We ran DFT (r2SCAN) on Fe₂IrZn (No. 123) and found that its DOS(E_F) is 0.44 per eV per atom. When Rb₂KYF₆ (No. 225) is calculated with DFT (r2SCAN), the V/N is 20.2 A^3/atom. When MnTiMoO₆ (No. 102) is calculated with r2SCAN+U shifted to the HSE06 gap, the n_⊥c (λ = 589 nm) is 3.15 and the n_c(589 nm) is 2.20. When CaNiIn (No. 12) is calculated with DFT (r2SCAN), the average atomic basin volume of calcium from Bader analysis is 14.9 Å^3, the average atomic basin volume of nickel from Bader analysis is 20.1 Å^3 and the average atomic basin volume of indium from Bader analysis is 30.5 Å^3. When La₄Pt₂Au₃ (No. 164) is calculated with DFT (r2SCAN), the reflectivity at 450 nm is 41 %, the reflectivity at 550 nm is 48 %, the reflectivity at 633 nm is 56 % and the reflectivity at 650 nm is 59 %. When La₈Rh₃IrAu₄ (No. 166) is calculated with DFT (r2SCAN), the ρ × λ (worst axis) is 27.3 ×10⁻¹⁶ Ω m². When Mg₃Ni₂₀B₆ (No. 225) is calculated with DFT (r2SCAN), the plasma frequency ω_p is 2.07 eV, the Fermi velocity v_F (rms) is 1.91 ×10⁵ m/s and the ρλ is 25.1 ×10⁻¹⁶ Ω m². We ran DFT (r2SCAN) on Sc₆SiS₄ (No. 63) and found that its Fermi-level DOS projected onto Sc 3d orbitals (per eV per Sc atom) is 0.86, its Fermi-level DOS projected onto Si 3p orbitals (per eV per Si atom) is 0.11 and its Fermi-level DOS projected onto S 3p orbitals (per eV per S atom) is 0.052. When RaAsS₃ (No. 14) is calculated with r2SCAN+rVV10, the theoretical band gap is 2.61 eV. We ran hybrid DFT (HSE06) on In₂SiTe₆ (No. 15) and found that its theoretical direct band gap is 1.40 eV, its theoretical E_gap with SO coupling is 1.23 eV and its theoretical lowest direct bandgap including spin-orbit interaction is 1.33 eV. When LaY₂Ag₆ (No. 191) is calculated with DFT (r2SCAN), the L* (CIELAB colour) is 84, the CIELAB a* (+ red, − green) is 0.00, the b* is 14 and the CIELAB chroma is 14. When Ba₃GeP₄ (No. 62) is calculated with r2SCAN+rVV10, the V/N is 27.9 A^3/atom.